First-principles data

Crystal; Case; Method; Remark; Result
anatase TiO2 with 1 Dy for Ti and 1 Ta for Ti in 8 formula units; lowest arrangement found, stress-free, space group P1; r2SCAN+rVV10; not checked against measurements; "effective coordination number of Dy 5.8; maximum displacement of dysprosium atoms from their ideal sites 0.07 Å; average Ta bond length 1.972 Å; shortest Ta–ligand distance 1.920 Å; effective coordination number of Ta 5.9; maximum displacement of tantalum atoms from their ideal sites 0.14 Å"
TiO2 (anatase, 16 f.u.) with 2 of the Ti sites occupied by Dy and 1 of the O sites vacant; lowest-energy configuration found, zero stress, space group P1; r2SCAN+rVV10; "not checked against measurements; the anatase cell is probably only metastable"; "effective coordination number of Dy 5.7; maximum displacement of dysprosium atoms from their ideal sites 0.09 Å; maximum displacement of oxygen atoms from their ideal sites 0.58 Å"
charge-compensated Dy-doped tetragonal ZrO2 (P42/nmc) with Dy on 12.5% of cation sites and vacancies on 3.12% of O sites; 0 GPa, Zr28Dy4O62 quasirandom supercell, single configuration; r2SCAN+rVV10; -; "effective coordination number of Dy 7.8; average bond length of Dy 2.342 Å; effective coordination number of Zr 6.7; average bond length of Zr 2.155 Å; effective coordination number of O 3.5; average bond length of O 2.174 Å"